Calculated properties

formula  symmetry  case  functional  remark  result
MgCdZn2O4  P3m1  -  WC  -  calculated widest gap near the Fermi level 0.472 eV; calculated gap between filled and empty levels 0.472 eV
body-centered cubic Au  -  -  DFT (PBEsol)  -  mean Fermi velocity 14.06 10⁵ m/s
3C-SiC  F-43m  (110) surface, 7.7 Å film, hydrogen-capped  DFT (PBE)  -  distance between the film's outermost nuclei other than H 6.161 Å; shortest distance between two atoms other than H 1.875 Å
FeNiB2  P2_1/m  (010) surface, 6.0 Å thick  r2SCAN meta-GGA  doubtful  density of states within about 0.2 eV of the Fermi level 0.416 states/eV per atom
MgHgSeTe  R3m  Tl_Hg, 14.3% Tl substitution  DFT (PBEsol)  doubtful: the moment doesn't fit the electron count, so bands are partly filled on this k-mesh  net spin moment of the cell 0.557 μB; largest spin moment on one atom 0.080 μB
ZrNCl  -  I_Cl in a sheet, substitution level 1/8  HSE06@PBE  doubtful  ionization potential 7.04 eV
TiMoAl4  Amm2  Zn_Al (site 3 of 4), substitution level 1/24  DFT (PBEsol)  -  substitution energy 0.23 eV
Sr2HfTiO6  I4/m  (100) surface, 11.3 Å film  PBE+U  -  electron affinity 2.62 eV